Computed values

cubic Co2FeAl in Fm-3m, -1.5% [111] uniaxial strain | PBEsol | lowest optical-branch frequency at the BZ center (negative for an imaginary mode): 248.9 cm-1
Sr4GeS5 in I4 | optB88-vdW | lowest optical-branch frequency at the BZ center (negative for an imaginary mode): 58.95 cm-1
orthorhombic CuPSe in Pmn21 | MACE-MPA-0 (machine-learned potential) | lowest optical-branch frequency at the BZ center (negative for an imaginary mode): 75.54 cm-1
In3GaN2Sb2 in C2/m | r²SCAN | lowest optical-branch frequency at the BZ center (negative for an imaginary mode): -131.3 cm-1
tetragonal CaRuO4 in I41/a, biaxial ε∥ = +0.5%, (001) plane | PBEsol | lowest optical-branch frequency at the BZ center (negative for an imaginary mode): 49.93 cm-1
orthorhombic silver(III) oxide in Fdd2, -3% biaxial strain in (100), no Poisson relaxation | r²SCAN | lowest optical-branch frequency at the BZ center (negative for an imaginary mode): 108.7 cm-1
Au2Cu2SnBi in I4mm | HSE06 | lowest optical-branch frequency at the BZ center (negative for an imaginary mode): 34.20 cm-1
trigonal HfSnSe2Te2 in P-3m1 | r²SCAN+D3(BJ) | lowest optical-branch frequency at the BZ center (negative for an imaginary mode): 21.65 cm-1
tetragonal V4CrFe in P4/mmm, +2% biaxial strain in (001), no Poisson relaxation | PET-OMAD-S (machine-learned potential) | lowest optical-branch frequency at the BZ center (negative for an imaginary mode): 105.1 cm-1
trigonal SrAg2Se2 in P-3m1 | optB88-vdW | lowest optical-branch frequency at the BZ center (negative for an imaginary mode): 48.97 cm-1
monoclinic ordered Cs0.5K1.5ZnSe2 in Cm | PBEsol | lowest optical-branch frequency at the BZ center (negative for an imaginary mode): 55.56 cm-1 | mean high-frequency relative permittivity: 4.465 | orientationally averaged refractive index in the long-wavelength limit: 2.113
Sc2TeSe3 in P1, -1.5% biaxial strain in the (010) plane | PET-OMat-S (machine-learned potential) | lowest optical-branch frequency at the BZ center (negative for an imaginary mode): 45.43 cm-1
cubic cadmium hexafluorozirconate in Fm-3m | PBEsol | lowest optical-branch frequency at the BZ center (negative for an imaginary mode): 13.87 cm-1 | mean high-frequency relative permittivity: 2.156 | orientationally averaged refractive index in the long-wavelength limit: 1.468 | birefringence (ne − no): 0.000
monoclinic Al2SSe2 in Cc | r²SCAN | lowest optical-branch frequency at the BZ center (negative for an imaginary mode): 73.98 cm-1 | mean high-frequency relative permittivity: 4.987 | orientationally averaged refractive index in the long-wavelength limit: 2.233
CaIrO3-type magnesium metagermanate, +2.25% [010] uniaxial strain | r²SCAN | lowest optical-branch frequency at the BZ center (negative for an imaginary mode): 114.0 cm-1 | mean high-frequency relative permittivity: 3.659 | orientationally averaged refractive index in the long-wavelength limit: 1.913; vs experiment: unstrained MgGeO3 (phase not stated): refractive index 1.759 (at 589 nm, greatest principal value)
TlPN2 in Fd-3m | rVV10 | lowest optical-branch frequency at the BZ center (negative for an imaginary mode): -211.6 cm-1